Simulation summary

[PET-OMat-S (machine-learned potential)] Al2 Co1 Ir2 Mn1 Ti2 [P4̄m2, #115], zinc-on-manganese substitution, 1 in 4: substitution energy = 0.64 eV
[DFT-r2SCAN] Fe17 H3 Th2 [R3̄m, #166], tantalum-on-thorium substitution, 1 in 4 (remark: doubtful: it includes the strain energy of another functional's geometry): substitution energy = 4.42 eV
[DFT-HSE06] Hf5 Si4 [P4₁2₁2, #92], titanium-on-hafnium substitution (6-fold site), 1 in 20: substitution energy = -0.14 eV
[PET-MAD-S 1.6 (machine-learned potential)] Au5 Ge3 Sr4 [Cm, #8], indium-on-gold substitution (site 4 of 5), 1 in 15: substitution energy = 0.48 eV
[PET-OMat-S (machine-learned potential)] Au2 Hf2 In1 [P4₂/mnm, #136], tin-on-indium substitution, 1 in 8: substitution energy = 0.13 eV
[DFT-r2SCAN] Mn1 Pt6 Y1 [P4/mmm, #123], palladium-on-platinum substitution (next to 8 Pt and 4 Y), 1 in 24: substitution energy = 0.17 eV
[DFT-HSE06] MgAl2O4 [Cmcm], Nb substituting for Mg, 1 in 10: substitution energy = 5.59 eV
[r2SCAN+rVV10] Cd1 Ga1 N1 O1 [Pca2₁, #29], mercury-on-gallium substitution, 1 in 8: substitution energy = 5.40 eV
[DFT-r2SCAN] Mg1 Pd2 Pt1 [P4/mmm, #123], gold-on-palladium substitution, 1 in 16: substitution energy = -0.02 eV
[PET-OMAD-S (machine-learned potential)] Mg4Au5Cu [P4/mmm], Cd substituting for Mg (8-fold site), 1 in 16: substitution energy = 0.74 eV
[DFT-r2SCAN] Ca1 F8 Hf1 Li2 [I4̄, #82], oxygen-on-fluorine substitution (next to 1 Hf and 1 Li), 1 in 32: substitution energy = 3.88 eV
[DFT (LDA)] Hf4ZnInC2 [P-6m2], Cd substituting for In, 1 in 4 (remark: doubtful: it includes the strain energy of another functional's geometry): substitution energy = 0.76 eV
[DFT-r2SCAN] WMn4Ru [F-43m], Hf substituting for W, 1 in 4: substitution energy = -0.40 eV
[DFT-r2SCAN] C3 Nb2 Ta4 [P3m1, #156], phosphorus-on-carbon substitution (site 1 of 3), 1 in 12: substitution energy = 2.14 eV
[DFT-r2SCAN] As1 Sc4 Te3 [I4/mmm, #139], bromine-on-tellurium substitution (site 1 of 2), 1 in 12: substitution energy = 0.41 eV
[DFT-r2SCAN] Cu3SbSe4 [I-42m], Ag substituting for Cu (site 1 of 2), 1 in 12: substitution energy = 0.28 eV
[DFT-PBEsol] Ba2 O6 U1 Zn1 [Fm3̄m, #225], strontium-on-barium substitution, 1 in 8: substitution energy = 0.31 eV
[DFT-PBEsol] C1 Si4 [C2, #5], phosphorus-on-silicon substitution (site 4 of 5), 1 in 32: substitution energy = 0.86 eV
[optB88-vdW] ZrIrSn [P-62c], Cd substituting for Sn, 1 in 12 (remark: doubtful: it includes the strain energy of another functional's geometry): substitution energy = 0.44 eV
[r2SCAN+D3(BJ)] Sr2MgGa3Al4 [C222], Li substituting for Ga (5-fold site), 1 in 9: substitution energy = 0.96 eV
[DFT (LDA)] Nb4 O12 Sr3 [Im3̄, #204], tungsten-on-niobium substitution, 1 in 8 (remark: doubtful: it includes the strain energy of another functional's geometry): substitution energy = 1.56 eV
[rMS-RPBEl] MgLa3Pt2AuIn2 [Amm2], Hg substituting for In, 1 in 8 (remark: doubtful: it includes the strain energy of another functional's geometry): substitution energy = 0.15 eV
[DFT-r2SCAN] HfTi2N3 [P4/nmm], S substituting for N (next to 6 Ti), 1 in 24 (remark: doubtful): substitution energy = 2.21 eV
[DFT-PBEsol] Ba5Nb4O15 [P-3m1], Ca substituting for Nb (3-fold site), 1 in 4: substitution energy = 7.26 eV